MoCoGe₄ [Pmc2₁, orthorhombic] | HISS | calculated band gap 0.00 eV
half-Heusler LiMgBi | DD-r²SCANH | calculated band gap 1.39 eV; vs lab value: band gap = 0.4 eV (antifluorite type)
ZrTe [P4/nmm, tetragonal], 2D sheet, thickness of 2 layers | rVV10 | calculated band gap 0.00 eV
(100)-oriented tetragonal zircon BiVO₄ surface [I4₁/amd, tetragonal], film 11.0 angstroms in thickness | rev-vdW-DF2 | calculated band gap 2.61 eV
BaAg3In, (100) film, about 8 Å thick | HSEsol+SOC | calculated band gap 0.00 eV
(100)-oriented TaAsO₅ surface [P4/n, tetragonal], film 13.3 angstroms in thickness | r²SCAN+D3(BJ) | calculated band gap 3.18 eV
NiSi₂, (311)-oriented film, t ≈ 15 Å, outermost Si atoms replaced with Al | BEEF-vdW | calculated band gap 0.00 eV
(001)-oriented Mo₄AlS₈ surface [I4̄m2, tetragonal], film 14.5 angstroms in thickness | LDA | calculated band gap 0.00 eV
(001)-oriented LiRuO₃ surface [P2₁/m, monoclinic], film 21.3 angstroms in thickness | HSE06 | calculated band gap 0.00 eV
ordered ZrTe₀.₅Se₁.₅ [Pmn2₁, orthorhombic] | HSE06+D3(BJ) | calculated band gap 0.48 eV
hcp Sn [P6₃/mmc, hexagonal] | HSE12 | calculated band gap 0.00 eV; vs lab value: Sn (α, Fd-3m): band gap = 0.0 eV (0 K)
Na₂ReI₆ [P3̄1m, trigonal] | HSE06 (remark: not the ground state) | calculated band gap 2.32 eV
Mg₂RuAl [Cmcm, orthorhombic] | r2SCAN | calculated band gap 0.00 eV
(010)-oriented LaBiO₂Se surface [P2₁/m, monoclinic], film 4.1 angstroms in thickness | PBEsol | calculated band gap 2.49 eV
(100)-oriented NaO₂Cl surface [C2/c, monoclinic], film 11.6 angstroms in thickness | TASK | calculated band gap 3.92 eV
TiIrAu, (100)-oriented film, around 13 Å in thickness, indices relative to the ordered structure's axes | HSE06 | calculated band gap 0.00 eV